First-principles data

PBE run on ordered BaZr₀.₅Ti₀.₅O₃ (P4/mmm) finished: formation energy = -3.16 eV per atom
PET-OMAD-S (machine-learned potential) run on ordered In₀.₅Al₀.₅GaS₃ (Cm) finished: formation energy = -0.74 eV per atom
PBE run on Al3GaPAs3 (Pm) finished: formation energy = -0.50 eV per atom
r2SCAN+rVV10 run on BiSbTe₃ (R3m) (remark: doubtful: it includes the strain energy of another functional's geometry) finished: formation energy = -0.20 eV per atom
r2SCAN+D3(BJ)-ATM run on NbSiAs (P4/nmm) finished: formation energy = -0.69 eV per atom
r²SCAN run on TaAsO₅ (Pnma) (remark: doubtful: it includes the strain energy of another functional's geometry) finished: formation energy = -2.23 eV per atom
r²SCAN run on bismuth scandate (R3c) (remark: doubtful: it includes the strain energy of another functional's geometry) finished: formation energy = -2.58 eV per atom
PBEsol run on ordered Hf₀.₂₅Zr₀.₇₅O₂ (C2/m) finished: formation energy = -3.51 eV per atom